{"compound": "O1 Sc3", "space_group": "P6₃22", "system": "point defect Cᵢ×, 24-atom host supercell", "method": "HSE03", "electronic DOS in a window of about ±0.4 eV centered on the Fermi energy [states/eV per atom]": 0.864}
{"compound": "Ca4In2Ga2PN3", "space_group": "I4mm", "method": "HSE06", "remark": "doubtful", "electronic DOS in a window of about ±0.4 eV centered on the Fermi energy [states/eV per atom]": 0.120}
{"compound": "Au2 Nb5", "space_group": "I4/mmm", "system": "point defect V(Au)×, 35-atom host supercell", "method": "HSE06", "electronic DOS in a window of about ±0.4 eV centered on the Fermi energy [states/eV per atom]": 0.744}
{"compound": "Ir1 Pt1 Si1", "space_group": "F-43m", "system": "point defect Ge(Si), 1 in every 8 substituted", "method": "PBEsol", "electronic DOS in a window of about ±0.4 eV centered on the Fermi energy [states/eV per atom]": 0.323}
{"compound": "C3 Ge5 Si4 Sn4", "space_group": "P1", "system": "point defect Bi(Ge) (site 1 of 5), 1 in every 10 substituted", "method": "r2SCAN", "electronic DOS in a window of about ±0.4 eV centered on the Fermi energy [states/eV per atom]": 0.138}
{"compound": "Si6 V1 W2", "space_group": "I4/mmm", "system": "point defect Ta(V), 1 in every 4 substituted", "method": "r2SCAN+rVV10", "electronic DOS in a window of about ±0.4 eV centered on the Fermi energy [states/eV per atom]": 0.226}
{"compound": "Al2 C3 Ti4 W1", "space_group": "R3m", "system": "point defect W(Al)× (next to 6 Al and 6 Ti), 40-atom host supercell", "method": "HSE06", "electronic DOS in a window of about ±0.4 eV centered on the Fermi energy [states/eV per atom]": 0.296}
{"compound": "Fe2 Ir1 Pt3 Rh3", "space_group": "Cm", "method": "TM", "remark": "not the ground state", "electronic DOS in a window of about ±0.4 eV centered on the Fermi energy [states/eV per atom]": 1.127, "spin polarization P close to the Fermi level [%]": 2.96, "largest single-site spin moment (m_max) [μ_B]": 2.986}